First-principles data

[DFT (LDA)] WMo3S8 (space group Pmm2), point defect Sb(Mo) (site 3 of 3), 1-in-6 replacement (remark: doubtful: it includes the strain energy of another functional's geometry): substitution energy = 5.91 eV
[DFT (LDA)] Zr2NbMoN4 (space group Pmm2), point defect Ta(Nb), 1-in-4 replacement: substitution energy = 0.18 eV
[DFT-PBE] TiNbInC (space group P-6m2), point defect N(C), 1-in-8 replacement: substitution energy = -1.09 eV
[PET-OMat-S (machine-learned potential)] ScInN2 (space group P-3m1), point defect Zn(In) (site 2 of 2), 1-in-9 replacement: substitution energy = 0.62 eV
[r2SCAN+rVV10] AlGa3P4 (space group P-43m), point defect Si(Ga), 1-in-12 replacement: substitution energy = 1.66 eV
[PET-OMat-S (machine-learned potential)] Zr2V3Fe (space group R-3m), point defect Na(Zr), 1-in-8 replacement: substitution energy = 3.59 eV
[DFT-r2SCAN] HfZr2TiO8 (space group P2), point defect F(O) (site 2 of 4), 1-in-32 replacement: substitution energy = 0.36 eV
[DFT-r2SCAN] Ge2Si (space group P21/m), B substituting for Si, 1 in 8 (remark: doubtful: it includes the strain energy of another functional's geometry): substitution energy = 0.81 eV
[DFT-PBE] TiN (space group I4/mmm), Nb substituting for Ti, under +2.25% of biaxial strain in the (001) plane, 1 in 16: substitution energy = 1.29 eV
[DFT-PBE] GeSi7 (space group P-42m), point defect P(Ge), 1-in-4 doping, with -2.25% equibiaxial strain parallel to (001) (remark: doubtful: it includes the strain energy of another functional's geometry): substitution energy = -0.06 eV
[MACE-MPA-0 (machine-learned potential)] Mn3Ge (space group P63/mmc), point defect Ga(Ge), 1-in-6 replacement: substitution energy = 0.15 eV
[DFT-PBE] Ga3BAs4 (space group P-43m), point defect C(As), 1-in-16 replacement (remark: doubtful): substitution energy = 2.00 eV
[r2SCAN+D3(BJ)] HfTaNbC3 (space group I4mm), point defect Mo(Nb), 1-in-5 replacement: substitution energy = 1.57 eV
[PET-OMat-S (machine-learned potential)] CdAl2SO3 (space group R-3m), point defect In(Cd), 1-in-4 replacement: substitution energy = 0.20 eV
[DFT-PBEsol] Ga2InN3 (space group P3m1), Ge substituting for In, 1 in 4: substitution energy = -0.32 eV
[DFT-PBEsol] Mo3CoB3 (space group Cmcm), point defect Mn(Co), 1-in-6 replacement: substitution energy = 0.47 eV